MoSi2 (I4/mmm), Ca on Si's site by RPBE on r2SCAN geometries (remark: not checked against measurements; may not be converged with the cell's size) -> defect formation energy of dissolved Ca, chemical potentials fixed by bulk Ca and bulk Si 3.57 eV
pentatitanium trisilicide (#193), Nb dopant on a Si site (Nb$_{\mathrm{Si}}$) by PBEsol on r2SCAN geometries (remark: not checked against measurements) -> defect formation energy of dissolved Nb, chemical potentials fixed by bulk Nb and bulk Si 3.62 eV
interstitial Ti in amorphous Zr$_{41}$Si$_{11}$N$_{48}$, largest-void insertion with ionic relaxation, mean of the per-site values by PBEsol on r2SCAN geometries (remark: not checked against measurements; a learned potential made the glass; an estimate, as the glass settled further at some sites) -> solution energy with respect to elemental bulk Ti -0.98 eV
Ta2C (P-3m1), Hf on Ta's site, rich limits set by the pure elements or spontaneous vacancies, ignoring other compounds by RPBE on r2SCAN geometries (remark: not checked against measurements) -> heat of solution of bulk hafnium at the Ta-rich limit 0.04 eV, heat of solution of bulk hafnium at the C-rich limit -0.96 eV